Calculated properties

crystal  space group  functional  result
K6PaO6  R-3, rhombohedral  DFT (r2SCAN)  site-resolved magnetic moment (Pa) 0.07 μB; site-resolved magnetic moment (O) 0.14 μB
LaRhAsN  P4/nmm  DFT (r2SCAN)  site-resolved magnetic moment (Rh) 0.07 μB
Cr3Rh3Ir2  Immm, orthorhombic  DFT (r2SCAN)  site-resolved magnetic moment (Ir) -0.40 μB
MoFe3  Fm-3m, cubic  DFT (r2SCAN)  site-resolved magnetic moment (Mo) -0.52 μB
Eu(NH3)(BH4)2  Pnma, orthorhombic  DFT (r2SCAN)  site-resolved magnetic moment (Eu) 6.74 μB
La3PuO7  Cmcm, orthorhombic  r2SCAN+U  site-resolved magnetic moment (Pu) 2.77 μB
RaOsF6  R-3m, rhombohedral  DFT (r2SCAN)  site-resolved magnetic moment (Os) 1.03 μB; site-resolved magnetic moment (F) 0.06 μB
LaZrSn  P4/nmm, tetragonal  DFT (r2SCAN)  site-resolved magnetic moment (La) -0.19 μB; site-resolved magnetic moment (Zr) 0.60 μB
CuMn2CrO6  P1, triclinic  r2SCAN+U  site-resolved magnetic moment (Cu) -0.65 μB; site-resolved magnetic moment (Cr) 2.32 μB
Sr2Cu2Cl7  C2/m  r2SCAN+rVV10  site-resolved magnetic moment (Cu) 0.36 μB
Zr3NbCo8  R3m, rhombohedral  DFT (r2SCAN)  site-resolved magnetic moment (Nb) 0.15 μB
Sc3FePd2  P4/mmm, tetragonal  DFT (r2SCAN)  site-resolved magnetic moment (Fe) 2.29 μB; site-resolved magnetic moment (Pd) 0.03 μB
Cs2UNp2Te6  C2/m  r2SCAN+rVV10  site-resolved magnetic moment (U) 2.30 μB; site-resolved magnetic moment (Np) 3.78 μB
CeMoBO6  P21/c, monoclinic  r2SCAN+U  site-resolved magnetic moment (Ce) 0.95 μB
Ce3Ni6Si2  Im-3m, cubic  DFT (r2SCAN)  site-resolved magnetic moment (Ce) 0.48 μB; site-resolved magnetic moment (Ni) 0.17 μB
KNiPu2S4  Cmcm, orthorhombic  DFT (r2SCAN)  site-resolved magnetic moment (Ni) -0.85 μB; site-resolved magnetic moment (Pu) 4.67 μB